Simulation summary

HSE06 on r²SCAN+rVV10 geometries predicts that polar orthorhombic Hf₀.₅Zr₀.₅O₂ (space group 29) with cation-site Gd at 6.25% and compensating O vacancies on 1.56% of the O sublattice ((111) thin film, in-plane biaxial strain -1%, one Hf₁₅Zr₁₅Gd₂O₆₃ quasirandom supercell, homogeneous ferroelectric switching with the path passing through the tetragonal polymorph) (remark: the tetragonal structure is distorted; 4f levels left out) has a calculated band gap (at the transition state) of 5.3 eV.

HSE06 on r²SCAN+rVV10 geometries gives w-GaN:In with In at 8.33% of cation sites ((0001) film, -1% epitaxial strain, one Ga₄₄In₄N₄₈ SQS supercell) (remark: this method missed its lab check) a calculated band gap (counting any defect levels) of 3.0 eV.

GGA-PBEsol predicts that polar orthorhombic ZrO₂ (space group 29) with cation-site Y at 6.25% and compensating O vacancies on 1.56% of the O sublattice ((111) film, 0% epitaxial strain, one Zr₃₀Y₂O₆₃ SQS supercell) (remark: not checked against measurements) has a calculated band gap (counting any defect levels) of 3.3 eV.

HSE predicts that polar orthorhombic (Pca21) ZrO2 with Ba on 3.12% of the cation sites and Ta on 6.25% of the cation sites (stress-free, one quasi-random Zr29Ta2BaO64 cell) (remark: not checked against measurements) has a calculated band gap (counting any defect levels) of 5.1 eV.

HSE06 on r²SCAN+rVV10 geometries predicts that tetragonal (P42/nmc) Hf0.5Zr0.5O2 with Mg on 3.12% of the cation sites and compensating vacancies on 1.56% of the O sites (clamped to the polar phase's (111) plane at -3% biaxial strain, in its own lowest orientation, one quasi-random Zr16Hf15MgO63 cell) (remark: not checked against measurements; the tetragonal cell is distorted, and is tetragonal only on average) has a calculated band gap (counting any defect levels) of 5.4 eV.

HSE06 on r²SCAN+rVV10 geometries gives ZrO₂ in the monoclinic P21/c phase with cation-site fractions of 6.25% Al and 6.25% Y and a compensating O-site vacancy fraction of 3.12% (zero stress, one Zr₂₈Al₂Y₂O₆₂ special quasirandom structure (SQS)) (remark: not checked against measurements) a calculated band gap (counting any defect levels) of 5.1 eV.

DFT-LDA gives vacancy-compensated antipolar Pbca-ZrO₂ (12.5 cation% La, 6.25 cation% Ce, 3.12% of O sites vacant) (zero stress, one Zr₂₆La₄Ce₂O₆₂ special quasirandom structure (SQS)) (remark: not checked against measurements; the antipolar phase is strongly distorted) a calculated band gap (counting any defect levels) of 1.9 eV.

HSE06 on r²SCAN+rVV10 geometries predicts that polar o-HfO₂ with 75% of the cations replaced by Zr (σ = 0, Zr₂₄Hf₈O₆₄ SQS (one configuration), homogeneous P reversal through Pbcm, O anions traversing the metal planes) has a calculated band gap (at the transition state) of 5.6 eV.

HSE06 on r²SCAN+rVV10 geometries gives Sc-substituted Pbca Hf₀.₅Zr₀.₅O₂ (antipolar orthorhombic), Sc/(all cations) = 6.25%, compensating O vacancy site fraction = 1.56% (epitaxially strained to the (111) plane of the polar phase at -3% biaxial strain, in its own lowest-energy orientation, single Hf₁₅Zr₁₅Sc₂O₆₃ SQS) (remark: not checked against measurements) a calculated band gap (counting any defect levels) of 5.0 eV.

HSE06 on r²SCAN+rVV10 geometries predicts that P42/nmc tetragonal HfO₂ containing 25% cerium on the metal sites (zero stress, one Hf₂₄Ce₈O₆₄ special quasirandom structure (SQS)) (remark: not checked against measurements; the tetragonal cell is distorted, and is tetragonal only on average) has a calculated band gap (counting any defect levels) of 3.7 eV.

HSE06 on r²SCAN+rVV10 geometries predicts that rutile TiO₂ with 1 Mg_Ti and 1 V_O per 8-f.u. cell (lowest-energy configuration found, (110) film under 0% biaxial strain, space group Cm) (remark: not checked against measurements; for one orientation of the dopants) has a calculated band gap of 3.8 eV.

HSE06 on r²SCAN+rVV10 geometries predicts that Mg-substituted Pbca HfO₂ (antipolar orthorhombic), Mg/(all cations) = 3.12%, compensating O vacancy site fraction = 1.56% (epitaxially strained to the (001) plane of the polar phase at -3% biaxial strain, in its own lowest-energy orientation, single Hf₃₁MgO₆₃ SQS) (remark: not checked against measurements) has a calculated band gap (counting any defect levels) of 5.5 eV.

HSE06 on r²SCAN+rVV10 geometries gives 6-layer MoSe₂ with AbA BcB AbA BcB AbA BcB stacking (bottom-up stacking notation, uppercase anions) (remark: not checked against measurements) a calculated band gap of 1.5 eV.

DD-PBE0 on r²SCAN+rVV10 geometries gives rutile TiO₂ with 2 Ga_Ti and 1 V_O per 8-f.u. cell (lowest-energy arrangement considered, (110) film with in-plane lattice parameters fixed to those of MoO₂, SG P1) (remark: not checked against measurements; for one orientation of the dopants) a calculated band gap of 3.9 eV.

HSE06 on r²SCAN+rVV10 geometries predicts that wurtzite Al0.67Sc0.33N with Ga on 16.7% of the cation sites ((0001) film at 0% biaxial strain, one quasi-random Al24Sc16Ga8N48 cell, lowest unconstrained path found for polarization reversal in 48 formula units) has a calculated band gap (at the transition state) of 4.1 eV.

HSE06 on r²SCAN+rVV10 geometries gives Ti-doped zinc-blende Al₀.₆₇Sc₀.₃₃N (6.25% of cation sites) with 2.08% compensating cation vacancies (zero stress, one Al₂₈Sc₁₆Ti₃N₄₈ special quasirandom structure (SQS)) (remark: this method missed its lab check) a calculated band gap (counting any defect levels) of 2.7 eV.

HSE06 on r²SCAN+rVV10 geometries gives polar o-HfO₂ with 6.25% of the cations replaced by Ti ((111) film, +2% biaxial strain, Hf₃₀Ti₂O₆₄ SQS cell, homogeneous polarization switching with polar and spacer layers interchanged) a calculated band gap (at the transition state) of 5.1 eV.

DFT-LDA predicts that vacancy-compensated Ba-doped ZrO₂ (monoclinic, P21/c) with 3.12% Ba on cation sites and 1.56% vacancies on O sites (epitaxially strained to the (001) plane of the polar phase at -1% biaxial strain, in its own lowest-energy orientation, single Zr₃₁BaO₆₃ SQS) (remark: not checked against measurements) has a calculated band gap (counting any defect levels) of 3.7 eV.

HSE06 on r²SCAN+rVV10 geometries gives wurtzite AlN with Er on 41.7% of the cation sites (stress-free, one quasi-random Al28Er20N48 cell) (remark: this method missed its lab check; 4f levels left out) a calculated band gap (counting any defect levels) of 3.7 eV.

r²SCAN+rVV10 predicts that wurtzite-type AlN with zinc substituted on 16.7% and silicon on 16.7% of the cation sites ((0001) film, +2% epitaxial strain, one Al₃₂Zn₈Si₈N₄₈ SQS supercell) (remark: the same calculation in HSE06 missed its lab check) has a calculated band gap (counting any defect levels) of 3.0 eV.

HSE06 on r²SCAN+rVV10 geometries gives Pca21-phase ZrO₂ doped with 6.25% Y and 3.12% Ti (cation-site basis) and containing 1.56% compensating O vacancies (O-site basis) (fully relaxed, one Zr₂₉Y₂TiO₆₃ SQS, lowest unconstrained polarization switching pathway found for 32 f.u.) a calculated band gap (at the transition state) of 4.7 eV.

HSE06 on r²SCAN+rVV10 geometries gives rock salt AlN with Ca on 16.7% of the cation sites and Si on 16.7% of the cation sites (stress-free, one quasi-random Al32Ca8Si8N48 cell) (remark: this method missed its lab check) a calculated band gap (counting any defect levels) of 4.0 eV.

HSE06 on r²SCAN+rVV10 geometries gives polar orthorhombic ZrO₂ (space group Pca2_1) with 12.5% of the cations replaced by In and 12.5% by Ta (σ = 0, Zr₂₄In₄Ta₄O₆₄ SQS (one configuration), homogeneous P reversal through Pbcm, O anions traversing the metal planes) a calculated band gap (at the transition state) of 5.1 eV.

HSE06 on r²SCAN+rVV10 geometries predicts that vacancy-compensated Zn-doped Hf₀.₅Zr₀.₅O₂ (monoclinic, P21/c) with 3.12% Zn on cation sites and 1.56% vacancies on O sites (epitaxially strained to the (111) plane of the polar phase at -2% biaxial strain, in its own lowest-energy orientation, single Zr₁₆Hf₁₅ZnO₆₃ SQS) (remark: not checked against measurements; the monoclinic phase is strongly distorted) has a calculated band gap (counting any defect levels) of 5.4 eV.